Within TPSS, IrNi4PtRu2Si4 (space group I4mm, No. 107) (remark: doubtful: it includes the strain energy of another functional's geometry) is found to have an enthalpy of formation of -0.5 eV per atom.
Within PET-OMat-S (machine-learned potential), GaN2Ti (space group R3m, No. 160) is found to have an enthalpy of formation of -0.9 eV per atom.
Cu2FeI4 (space group I-42m, No. 121) was studied in DFT (LDA), where its enthalpy of formation equals -0.4 eV per atom.
Within DFT (r2SCAN), AsGe2PRu4Sr2 (space group Amm2, No. 38) is found to have an enthalpy of formation of -0.7 eV per atom.
Within SevenNet-0 (machine-learned potential), CuF6Te (space group Fm-3m, No. 225) is found to have an enthalpy of formation of -1.8 eV per atom.
Experiment gives Br3Ti (R-3) a formation enthalpy of -131.5 kcal/mol (BiI3 type, 298 K). Br3Ti (space group R-3, No. 148) was studied in PET-OMat-S (machine-learned potential) (remark: doubtful: it includes the strain energy of another functional's geometry), where its enthalpy of formation equals -1.4 eV per atom.
Cs2AsF5 (space group I4mm) was studied in DFT-PBEsol, where its enthalpy of formation equals -2.5 eV per atom.
O9Sn2Sr3Ti (space group P-3m1, No. 164) was studied in SevenNet-l3i5 (machine-learned potential), where its enthalpy of formation equals -2.5 eV per atom.
Within PET-MAD-S 1.6 (machine-learned potential), Pd2InF8 (space group C2/m) is found to have an enthalpy of formation of -1.9 eV per atom.
InPtZr (space group P-62m, No. 189) was studied in SevenNet-0 (machine-learned potential), where its enthalpy of formation equals -0.8 eV per atom.
HgMg5O6 (space group C2/m, No. 12) was studied in DFT-PBEsol, where its enthalpy of formation equals -2.3 eV per atom.
Within DFT (LDA), H6Li2MgZn (space group R3, No. 146) (remark: doubtful: it includes the strain energy of another functional's geometry) is found to have an enthalpy of formation of -0.3 eV per atom.